DFT results

Compound	Space group	Functional	Result
Ge4TeSe3	R3m	r²SCAN+rVV10	number of electrons in occupied 4s states per Ge atom 1.9; barycentre of the filled part of the Ge 4s band referenced to the valence band edge Ev -7.48 eV; number of electrons in occupied 4p states per Ge atom 2.1; number of electrons in occupied 5s states per Te atom 1.7; barycentre of the filled part of the Te 5s band referenced to the valence band edge Ev -11.76 eV; number of electrons in occupied 5p states per Te atom 4.1
Bi2Ga2Au3	C2/m	r2SCAN	number of electrons in occupied 6s states per Bi atom 1.9; Bi 6s-band center vs. EF (occupied states) -10.99 eV; number of electrons in occupied 6p states per Bi atom 3.1; Bi 6p-band center vs. EF (occupied states) -2.94 eV
GaAu4Cu8	Pmm2	r2SCAN	number of electrons in occupied 4p states per Ga atom 2.6; Ga 4p-band center vs. EF (occupied states) -3.86 eV
Rh4Pt4Sn	I4/mmm	r2SCAN	number of electrons in occupied 5p states per Sn atom 2.6; Sn 5p-band center vs. EF (occupied states) -4.85 eV
PdSc6C4	Cmcm	r2SCAN	number of electrons in occupied 3d states per Sc atom 1.7; number of electrons in occupied 4d states per Pd atom 9.4; Pd 4d-band center vs. EF (occupied states) -3.64 eV; number of electrons in occupied 2p states per C atom 3.5; C 2p-band center vs. EF (occupied states) -1.61 eV
Mg4Sc5La	P4/mmm	r2SCAN	number of electrons in occupied 5d states per La atom 2.8; La 5d-band center vs. EF (occupied states) -1.03 eV; number of electrons in occupied 4f states per La atom 0.1; La 4f-band center vs. EF (occupied states) -0.61 eV; number of electrons in occupied 3d states per Sc atom 2.0; Sc 3d-band center vs. EF (occupied states) -0.88 eV
holmium monosulfide	Fm-3m	r2SCAN	number of electrons in occupied 5d states per Ho atom 2.3; number of electrons in occupied 3p states per S atom 4.6; S 3p-band center vs. EF (occupied states) -5.72 eV
VMnF6	P-1	r²SCAN+U	number of electrons in occupied 3d states per Mn atom 5.1; barycentre of the filled part of the Mn 3d band referenced to the valence band edge Ev -1.90 eV; number of electrons in occupied 3d states per V atom 2.7; barycentre of the filled part of the V 3d band referenced to the valence band edge Ev -4.18 eV; number of electrons in occupied 2p states per F atom 5.6; barycentre of the filled part of the F 2p band referenced to the valence band edge Ev -4.48 eV
AlTi4AsN2	P-6m2	r2SCAN	number of electrons in occupied 3d states per Ti atom 2.8; Ti 3d-band center vs. EF (occupied states) -2.71 eV; number of electrons in occupied 3p states per Al atom 2.3; Al 3p-band center vs. EF (occupied states) -2.82 eV; number of electrons in occupied 4s states per As atom 1.6; As 4s-band center vs. EF (occupied states) -11.89 eV
Ag2CaF5	Pbcn	r2SCAN	number of electrons in occupied 4d states per Ag atom 9.6; Ag 4d-band center vs. EF (occupied states) -2.00 eV; number of electrons in occupied 2p states per F atom 5.7; F 2p-band center vs. EF (occupied states) -3.47 eV
Sn4Pt3	R-3m	r2SCAN	number of electrons in occupied 5d states per Pt atom 9.0; Pt 5d-band center vs. EF (occupied states) -3.83 eV; number of electrons in occupied 5s states per Sn atom 1.5; Sn 5s-band center vs. EF (occupied states) -7.61 eV; number of electrons in occupied 5p states per Sn atom 2.5; Sn 5p-band center vs. EF (occupied states) -3.91 eV
C9H16N3O2P	P21	r²SCAN+rVV10	number of electrons in occupied 2p states per C atom 2.8; barycentre of the filled part of the C 2p band referenced to the valence band edge Ev -5.70 eV; number of electrons in occupied 1s states per H atom 0.6; barycentre of the filled part of the H 1s band referenced to the valence band edge Ev -5.56 eV; number of electrons in occupied 3p states per P atom 2.8; barycentre of the filled part of the P 3p band referenced to the valence band edge Ev -2.36 eV
lutetium oxysulfate	C2/c	r2SCAN	number of electrons in occupied 5d states per Lu atom 1.2; barycentre of the filled part of the Lu 5d band referenced to the valence band edge Ev -2.77 eV; number of electrons in occupied 4f states per Lu atom 14; barycentre of the filled part of the Lu 4f band referenced to the valence band edge Ev -1.94 eV; number of electrons in occupied 3p states per S atom 1.2; barycentre of the filled part of the S 3p band referenced to the valence band edge Ev -7.26 eV
C6H14N8O4	P21/c	r²SCAN+rVV10	number of electrons in occupied 2p states per N atom 4.0; barycentre of the filled part of the N 2p band referenced to the valence band edge Ev -6.16 eV
Ga6Mg	P4/mmm	r2SCAN	number of electrons in occupied 4s states per Ga atom 1.2; Ga 4s-band center vs. EF (occupied states) -5.76 eV; number of electrons in occupied 4p states per Ga atom 2.0; Ga 4p-band center vs. EF (occupied states) -3.98 eV
Ru3LaBa4O12	C2/m	r2SCAN	number of electrons in occupied 5p states per Ba atom 5.9; barycentre of the filled part of the Ba 5p band referenced to the valence band edge Ev -12.45 eV; number of electrons in occupied 5d states per La atom 1.3; barycentre of the filled part of the La 5d band referenced to the valence band edge Ev -3.91 eV; number of electrons in occupied 4f states per La atom 0.3; barycentre of the filled part of the La 4f band referenced to the valence band edge Ev -2.96 eV
Pt7AuBi2Sb2	I4/mmm	r2SCAN	number of electrons in occupied 6p states per Bi atom 3.0; Bi 6p-band center vs. EF (occupied states) -3.51 eV; number of electrons in occupied 5s states per Sb atom 1.7; Sb 5s-band center vs. EF (occupied states) -9.94 eV; number of electrons in occupied 5p states per Sb atom 3.1; Sb 5p-band center vs. EF (occupied states) -4.09 eV
InScCs2Te4	Fddd	r²SCAN+rVV10	number of electrons in occupied 5p states per In atom 1.9; number of electrons in occupied 5s states per Te atom 1.8; barycentre of the filled part of the Te 5s band referenced to the valence band edge Ev -10.12 eV; number of electrons in occupied 5p states per Te atom 4.7; barycentre of the filled part of the Te 5p band referenced to the valence band edge Ev -1.42 eV
antifluorite K2ReCl6	Fm-3m	r²SCAN+rVV10	number of electrons in occupied 3p states per K atom 6.0; barycentre of the filled part of the K 3p band referenced to the valence band edge Ev -12.85 eV; number of electrons in occupied 5d states per Re atom 5.0; barycentre of the filled part of the Re 5d band referenced to the valence band edge Ev -3.19 eV; number of electrons in occupied 3p states per Cl atom 5.5; barycentre of the filled part of the Cl 3p band referenced to the valence band edge Ev -2.97 eV
Zn2Au3	Fdd2	r2SCAN	number of electrons in occupied 5d states per Au atom 9.8; Au 5d-band center vs. EF (occupied states) -4.86 eV; number of electrons in occupied 3d states per Zn atom 10; Zn 3d-band center vs. EF (occupied states) -7.70 eV
Rh4La2GeSb3	P-4m2	r2SCAN	number of electrons in occupied 5p states per Sb atom 3.3; Sb 5p-band center vs. EF (occupied states) -3.81 eV
AlGaNiFe	F-43m	r2SCAN	number of electrons in occupied 4p states per Ga atom 2.5; Ga 4p-band center vs. EF (occupied states) -4.27 eV; number of electrons in occupied 3p states per Al atom 2.3; Al 3p-band center vs. EF (occupied states) -4.37 eV
Li5VP2O8F2	P21/c	r²SCAN+U	number of electrons in occupied 3d states per V atom 3.1; barycentre of the filled part of the V 3d band referenced to the valence band edge Ev -2.05 eV; number of electrons in occupied 3p states per P atom 1.1; barycentre of the filled part of the P 3p band referenced to the valence band edge Ev -6.34 eV; number of electrons in occupied 2p states per O atom 5.1; barycentre of the filled part of the O 2p band referenced to the valence band edge Ev -4.07 eV
Ga5Ir2	C2/c	r2SCAN	number of electrons in occupied 5d states per Ir atom 8.1; Ir 5d-band center vs. EF (occupied states) -3.52 eV; number of electrons in occupied 4s states per Ga atom 1.1; Ga 4s-band center vs. EF (occupied states) -7.01 eV; number of electrons in occupied 4p states per Ga atom 2.0; Ga 4p-band center vs. EF (occupied states) -4.55 eV
GeOF2	P21	r²SCAN+rVV10	number of electrons in occupied 2p states per F atom 5.5; barycentre of the filled part of the F 2p band referenced to the valence band edge Ev -2.26 eV
AlGaCa	Pnma	r2SCAN	number of electrons in occupied 4s states per Ga atom 1.2; Ga 4s-band center vs. EF (occupied states) -6.89 eV; number of electrons in occupied 4p states per Ga atom 2.8; Ga 4p-band center vs. EF (occupied states) -2.76 eV; number of electrons in occupied 3p states per Al atom 2.3; Al 3p-band center vs. EF (occupied states) -3.26 eV
Pt2RhMg3	P4/mmm	r2SCAN	number of electrons in occupied 4d states per Rh atom 8.9; Rh 4d-band center vs. EF (occupied states) -1.84 eV; number of electrons in occupied 5d states per Pt atom 9.4; Pt 5d-band center vs. EF (occupied states) -3.30 eV
Y2Pt4InSn3	P-4m2	r2SCAN	number of electrons in occupied 4d states per Y atom 1.9; Y 4d-band center vs. EF (occupied states) -2.36 eV; number of electrons in occupied 5d states per Pt atom 9.1; Pt 5d-band center vs. EF (occupied states) -3.60 eV; number of electrons in occupied 5s states per In atom 1.1; In 5s-band center vs. EF (occupied states) -6.32 eV
Zn4Pd8Sr	I4/mmm	r2SCAN	number of electrons in occupied 4d states per Pd atom 9.5; Pd 4d-band center vs. EF (occupied states) -2.61 eV; number of electrons in occupied 3d states per Zn atom 10; Zn 3d-band center vs. EF (occupied states) -7.24 eV
Zn2AuLa	Amm2	r2SCAN	number of electrons in occupied 5d states per La atom 2.8; La 5d-band center vs. EF (occupied states) -2.43 eV; number of electrons in occupied 4f states per La atom 0.2; La 4f-band center vs. EF (occupied states) -1.72 eV; number of electrons in occupied 5d states per Au atom 9.6; Au 5d-band center vs. EF (occupied states) -4.87 eV
Zn6Mg2Ca	Immm	r2SCAN	number of electrons in occupied 3d states per Zn atom 10; Zn 3d-band center vs. EF (occupied states) -7.41 eV
C5H4O3	P212121	r²SCAN+rVV10	number of electrons in occupied 2p states per C atom 2.5; barycentre of the filled part of the C 2p band referenced to the valence band edge Ev -4.45 eV; number of electrons in occupied 1s states per H atom 0.7; barycentre of the filled part of the H 1s band referenced to the valence band edge Ev -4.83 eV; number of electrons in occupied 2p states per O atom 4.5; barycentre of the filled part of the O 2p band referenced to the valence band edge Ev -3.41 eV